Relaxed structures from a DFT study of S on Ru's site at the basal ⟨a⟩ edge dislocation in Ru (P63/mmc)

They can include metastable forms and reference structures, such as a clean host or a free molecule. Learned potentials proposed many of the starting structures, and made any amorphous part.

The defect in the perfect supercell (Ru255S), relaxed in PBEsol with the first 20 atoms held:
256
Lattice="21.528 0 0 10.764 16.9908 0 0 0 9.3219" pbc="T T T"
Ru 9.419 6.372 0.775
Ru 12.11 6.372 0.775
Ru 20.183 10.619 0.775
Ru 22.874 10.619 0.775
Ru 10.764 0 1.555
Ru 10.764 4.248 1.555
Ru 21.528 12.743 1.555
Ru 10.764 2.124 3.106
Ru 21.528 10.619 3.106
Ru 21.528 14.867 3.106
Ru 9.419 6.372 5.436
Ru 12.11 6.372 5.436
Ru 20.183 10.619 5.436
Ru 22.874 10.619 5.436
Ru 10.764 0 6.216
Ru 10.764 4.248 6.216
Ru 21.528 12.743 6.216
Ru 10.764 2.124 7.767
Ru 21.528 10.619 7.767
Ru 21.528 14.867 7.767
Ru 1.347 2.125 0.783
Ru 4.04 2.128 0.771
Ru 6.729 2.122 0.775
Ru 9.418 2.124 0.774
Ru 12.11 2.124 0.775
Ru 14.799 2.123 0.776
Ru 17.488 2.128 0.771
Ru 20.185 2.121 0.786
Ru 4.039 6.374 0.776
Ru 6.728 6.372 0.775
Ru 14.801 6.371 0.776
Ru 17.492 6.373 0.776
Ru 20.183 6.371 0.778
Ru 22.874 6.371 0.777
Ru 6.727 10.617 0.775
Ru 9.419 10.621 0.777
Ru 12.11 10.62 0.777
Ru 14.802 10.617 0.776
Ru 17.492 10.619 0.775
Ru 25.565 10.619 0.776
Ru 9.42 14.87 0.785
Ru 12.108 14.869 0.783
Ru 14.804 14.863 0.771
Ru 17.493 14.869 0.776
Ru 20.181 14.867 0.775
Ru 22.874 14.867 0.774
Ru 25.563 14.868 0.776
Ru 28.252 14.863 0.771
S 0.017 0.002 1.114
Ru 5.365 0.001 1.55
Ru 2.742 0 1.574
Ru 8.076 0 1.556
Ru 13.453 -0.001 1.555
Ru 16.164 -0.001 1.551
Ru 18.787 -0.001 1.575
Ru 2.694 4.248 1.555
Ru 5.383 4.249 1.554
Ru 8.075 4.246 1.555
Ru 13.455 4.246 1.555
Ru 16.148 4.249 1.553
Ru 18.838 4.246 1.555
Ru 21.529 4.23 1.557
Ru 5.383 8.496 1.555
Ru 8.074 8.493 1.556
Ru 10.765 8.505 1.553
Ru 13.456 8.493 1.554
Ru 16.147 8.495 1.555
Ru 18.838 8.499 1.554
Ru 21.529 8.486 1.555
Ru 24.22 8.498 1.556
Ru 8.073 12.743 1.555
Ru 13.457 12.743 1.554
Ru 16.146 12.741 1.553
Ru 18.839 12.744 1.554
Ru 24.219 12.744 1.555
Ru 26.912 12.741 1.554
Ru 10.765 12.761 1.556
Ru 2.685 2.12 3.108
Ru 5.383 2.129 3.104
Ru 8.073 2.125 3.105
Ru 13.455 2.124 3.105
Ru 16.145 2.128 3.105
Ru 18.843 2.121 3.109
Ru 21.529 2.141 3.115
Ru 5.382 6.371 3.106
Ru 8.073 6.373 3.105
Ru 10.765 6.37 3.104
Ru 13.455 6.372 3.105
Ru 16.147 6.37 3.106
Ru 18.839 6.366 3.105
Ru 21.529 6.374 3.105
Ru 24.218 6.366 3.105
Ru 8.075 10.625 3.105
Ru 10.764 10.617 3.104
Ru 13.454 10.625 3.105
Ru 16.146 10.62 3.105
Ru 18.838 10.619 3.105
Ru 24.219 10.618 3.105
Ru 26.911 10.62 3.106
Ru 10.764 14.848 3.116
Ru 13.448 14.869 3.108
Ru 16.146 14.863 3.103
Ru 18.837 14.866 3.105
Ru 24.219 14.866 3.105
Ru 26.909 14.863 3.105
Ru 29.607 14.871 3.109
Ru 1.356 0.001 3.902
Ru 4.044 0 3.889
Ru 6.73 0 3.881
Ru 9.419 0 3.884
Ru 12.111 -0.001 3.884
Ru 14.799 0 3.881
Ru 17.486 0 3.891
Ru 20.172 0 3.902
Ru 4.036 4.246 3.886
Ru 6.73 4.248 3.885
Ru 9.419 4.247 3.885
Ru 12.11 4.248 3.885
Ru 14.8 4.248 3.885
Ru 17.494 4.247 3.885
Ru 20.182 4.25 3.885
Ru 22.876 4.251 3.885
Ru 6.729 8.495 3.885
Ru 9.42 8.494 3.885
Ru 12.11 8.493 3.885
Ru 14.801 8.495 3.885
Ru 17.493 8.495 3.885
Ru 20.183 8.496 3.886
Ru 22.875 8.497 3.886
Ru 25.565 8.495 3.885
Ru 9.417 12.741 3.884
Ru 12.111 12.741 3.885
Ru 14.8 12.744 3.886
Ru 17.493 12.743 3.885
Ru 20.184 12.743 3.885
Ru 22.874 12.743 3.885
Ru 25.564 12.743 3.885
Ru 28.258 12.745 3.887
Ru 4.04 2.128 5.435
Ru 6.729 2.124 5.434
Ru 9.418 2.124 5.436
Ru 12.11 2.123 5.436
Ru 14.799 2.123 5.434
Ru 17.489 2.127 5.436
Ru 20.183 2.131 5.438
Ru 22.875 2.131 5.437
Ru 4.038 6.372 5.436
Ru 6.729 6.372 5.436
Ru 14.801 6.371 5.436
Ru 17.491 6.371 5.436
Ru 20.183 6.372 5.436
Ru 22.874 6.373 5.436
Ru 6.727 10.62 5.435
Ru 9.419 10.619 5.436
Ru 12.11 10.619 5.436
Ru 14.802 10.619 5.435
Ru 17.493 10.62 5.435
Ru 25.564 10.62 5.436
Ru 9.418 14.86 5.438
Ru 12.11 14.86 5.437
Ru 14.804 14.863 5.435
Ru 17.493 14.867 5.434
Ru 20.182 14.868 5.436
Ru 22.873 14.868 5.436
Ru 25.563 14.868 5.434
Ru 28.252 14.864 5.437
Ru 0.001 0 6.208
Ru 2.683 0 6.184
Ru 5.385 0 6.218
Ru 8.073 0 6.215
Ru 13.456 -0.001 6.216
Ru 16.144 0 6.219
Ru 18.848 0 6.188
Ru 5.384 4.248 6.217
Ru 8.075 4.249 6.216
Ru 13.455 4.248 6.216
Ru 16.145 4.248 6.217
Ru 21.53 4.249 6.217
Ru 2.695 4.251 6.214
Ru 18.836 4.25 6.214
Ru 5.383 8.496 6.216
Ru 8.075 8.497 6.216
Ru 10.765 8.495 6.218
Ru 13.456 8.496 6.215
Ru 16.147 8.496 6.215
Ru 18.838 8.495 6.216
Ru 21.529 8.496 6.218
Ru 24.22 8.494 6.216
Ru 8.072 12.74 6.215
Ru 10.765 12.741 6.217
Ru 13.458 12.74 6.215
Ru 16.148 12.742 6.217
Ru 18.838 12.742 6.217
Ru 24.219 12.742 6.216
Ru 26.91 12.742 6.217
Ru 2.697 2.128 7.756
Ru 5.383 2.125 7.766
Ru 8.074 2.123 7.766
Ru 13.454 2.124 7.766
Ru 16.145 2.125 7.767
Ru 18.832 2.127 7.758
Ru 21.528 2.136 7.766
Ru 5.383 6.373 7.767
Ru 8.074 6.372 7.766
Ru 10.765 6.372 7.766
Ru 13.455 6.372 7.766
Ru 16.146 6.373 7.766
Ru 18.838 6.374 7.766
Ru 21.529 6.366 7.769
Ru 24.22 6.374 7.766
Ru 8.073 10.617 7.766
Ru 10.764 10.625 7.77
Ru 13.455 10.617 7.765
Ru 16.147 10.618 7.767
Ru 18.838 10.619 7.766
Ru 24.218 10.619 7.766
Ru 26.91 10.619 7.766
Ru 10.764 14.855 7.766
Ru 13.461 14.863 7.757
Ru 16.147 14.865 7.766
Ru 18.838 14.868 7.765
Ru 24.218 14.867 7.766
Ru 26.909 14.867 7.767
Ru 29.595 14.864 7.758
Ru 1.367 0.001 8.501
Ru 4.036 0 8.542
Ru 6.73 0 8.544
Ru 9.417 0 8.545
Ru 12.111 -0.001 8.546
Ru 14.799 0 8.545
Ru 17.493 0 8.544
Ru 20.163 0.001 8.505
Ru 4.038 4.25 8.546
Ru 6.729 4.249 8.546
Ru 9.419 4.248 8.546
Ru 12.11 4.247 8.546
Ru 14.801 4.248 8.546
Ru 17.491 4.249 8.546
Ru 20.183 4.251 8.547
Ru 22.875 4.251 8.547
Ru 6.728 8.496 8.546
Ru 9.42 8.494 8.547
Ru 12.11 8.494 8.547
Ru 14.802 8.495 8.546
Ru 17.492 8.495 8.546
Ru 20.184 8.496 8.547
Ru 22.875 8.496 8.546
Ru 25.565 8.496 8.546
Ru 9.418 12.74 8.548
Ru 12.111 12.74 8.547
Ru 14.802 12.741 8.546
Ru 17.493 12.743 8.546
Ru 20.183 12.744 8.546
Ru 22.874 12.743 8.546
Ru 25.565 12.742 8.547
Ru 28.256 12.742 8.546
